DFT results

Task: estimate the GFN1-xTB (tight binding) result for alpha-N₄Si₃ (+0.5% biaxial strain in the (0001) plane).
Answer: hole mass (harmonic mean over directions) 2.394 m_e

Task: estimate the PBEsol result for F₆PtZn (R3̄) (+1% uniaxial strain along [11-20]) (remark: doubtful).
Answer: hole mass (harmonic mean over directions) 3.167 m_e

Task: estimate the GLLB-SC result for O₂Zr (Pbcn) (on the lattice of TiO2) (remark: doubtful).
Answer: hole mass (harmonic mean over directions) 1.368 m_e

Task: estimate the r2SCAN result for LaO₃Sc (P3m1).
Answer: hole mass (harmonic mean over directions) 1.960 m_e, elastic constant C11 190.9 GPa, elastic constant C12 155.4 GPa, elastic constant C13 78.21 GPa and elastic constant C33 136.9 GPa

Q: What does PBE give for O₄SiTi (P3̄m1)?
A: The hole mass (harmonic mean over directions) is 1.177 m_e.

Q: What does PBE give for Ba₂BiNbO₆ (Pmm2)?
A: The hole mass (harmonic mean over directions) is 0.923 m_e.

Task: estimate the PBE+D3(BJ) result for ordered MoS₁.₅Se₀.₅ (P3m1) (-3% biaxial strain in the (0001) plane).
Answer: hole mass (harmonic mean over directions) 1.025 m_e, energy relative to the unstrained cell 29.38 meV/atom and mean in-plane stress, positive in tension -8.995 GPa

Task: estimate the r2SCAN result for Ta2O5 (Pmm2) (-1% biaxial strain in the (001) plane).
Answer: hole mass (harmonic mean over directions) 1.845 m_e, energy relative to the unstrained cell 3.290 meV/atom and mean in-plane stress, positive in tension -3.937 GPa

Task: estimate the revPBE result for a sheet of HfO2.
Answer: hole mass (harmonic mean over directions) 1.628 m_e

Task: estimate the LDA result for ordered Ga₀.₂Al₀.₈As (R3m).
Answer: hole mass (harmonic mean over directions) 0.189 m_e

Q: What does PBE give for a two-dimensional structure of ordered W₀.₅Mo₀.₅S₂ (+1% uniaxial strain in its plane, at right angles to a shortest lattice vector)?
A: The hole mass (harmonic mean over directions) is 0.479 m_e.

Task: estimate the PBEsol result for NaCuO (P4/mmm) (remark: doubtful).
Answer: hole mass (harmonic mean over directions) 1.861 m_e